Calculated properties

- tetragonal Ir<sub>2</sub>HfIn (space group I4/mmm): r²SCAN bare conduction-electron plasma energy E<sub>p</sub> 5.40 eV, lowest bare plasma energy over all polarisations 2.39 eV, energy of the lowest plasmon mode 2.23 eV, photon-energy span of the clear window above the plasmon 0.00 eV, percentage of solar radiation absorbed by an opaque slab 44 %, daylight transmission at 10 nm thickness 21 %